Calculated properties

## hexagonal Ni2ZrSi [P63/mmc]
r2SCAN results
mean Bader charge (Ni): -0.81 e
mean Bader charge (Zr): 1.70 e
mean Bader charge (Si): -0.08 e

## RbAgCuF6 [C2]
r2SCAN results
distance to the next valence band of its spin: 0.29 eV

## monoclinic KLiMgO2 [C2/m]
r2SCAN results
mean Bader basin volume (K): 18.5 Å³
mean Bader basin volume (Li): 2.9 Å³
mean Bader basin volume (Mg): 5.2 Å³
mean Bader basin volume (O): 19.0 Å³

## tetragonal Mg2Pd6Pt [P42/mnm]
r2SCAN results
shear modulus: 54.5 GPa
Young's modulus: 146 GPa
Poisson ratio: 0.34
density: 10.7 g/cm³
hydrostatic bulk modulus: 156 GPa
universal anisotropy index: 1.4

## tetragonal La2Pd4AuZn3 [P-4m2]
r2SCAN results
mean Bader charge (La): 1.63 e
mean Bader charge (Pd): -0.76 e
mean Bader charge (Au): -0.67 e
mean Bader charge (Zn): 0.15 e

## tetragonal RhIrAl2 [P4/mmm], 193Ir Mössbauer parameters
r2SCAN results
isomer shift against Ir metal (Ir): -0.44 mm/s

## SrNiIn3 [Pnma]
r2SCAN results
nearest neighbours (Ni–In): 2.59 Å
nearest neighbours (Sr–In): 3.33 Å

## tetragonal Sr2FeTiO6 [P4/mmm]
r²SCAN+U results
energy of formation: -2.84 eV/atom